Computed values

## Ag2GaAlS4 [I-4]
DFT-HSE06 results
theoretical band gap Eg: 2.71 eV